First-principles data

Formula & Symmetry & Method & Result \\
\hline
BaYAg$_2$ & P4/mmm & DFT (r2SCAN) & V$_{zz}$(Ag) -1.64 ×10²¹ V/m²; EFG asymmetry (Ag) 0.00 \\
NiRh$_4$Pt$_5$ & Pmmm & DFT (r2SCAN) & average atomic basin volume of nickel from Bader analysis 10.3 Å^3; average atomic basin volume of rhodium from Bader analysis 13.5 Å^3; average atomic basin volume of platinum from Bader analysis 15.8 Å^3 \\
Cs$_2$YPaSe$_4$ & P2/m & r²SCAN+rVV10 & average Bader charge of Cs 0.75 e; average Bader charge of Y 1.94 e; average Bader charge of Pa 1.94 e; average Bader charge of Se -1.34 e \\
Rb2CdSnSe4 & I-42m & hybrid DFT (HSE06) & theoretical direct gap E$_g$^dir 2.70 eV; theoretical SOC-corrected band gap 2.56 eV; theoretical minimum direct band gap with spin-orbit coupling 2.56 eV \\